| Compound | Space group | Functional | Result |
|---|---|---|---|
| ordered Mg0.5Cd0.5Te | #115 | r2SCAN+rVV10 | shear modulus 13 GPa; Young's modulus E 36 GPa |
| Cu2ZnI4 | #121 | r²SCAN | electronic dielectric permittivity ε_el (r2SCAN meta-GGA) 5.14 |
| Dy3NiAl3Ge2 | #189 | r²SCAN | phonon-limited resistivity at 300 K along the most conductive direction (r2SCAN) 39.70 μΩ·cm; ratio of the largest to the smallest principal resistivity calculated with r2SCAN 1.41; ρ_ph(77 K) from Ziman's resistivity formula 6.24 μΩ·cm; r2SCAN phonon-limited TCR at 300 K 0.370 % per K; r2SCAN Drude scattering time τ at 300 K 10.9 fs; unscreened plasma frequency ω_p from the r²SCAN functional 3.20 eV |
| Th2Te5 | #12 | r2SCAN+D4 | net spin moment 0.0 μB per atom |